Calculated properties

[HSE06, with the vacuum from r2SCAN] cotunnite-type ThO2 (0 0 1) surface: electron affinity by HSE06 = 0.62 eV, ionisation energy by HSE06 = 5.72 eV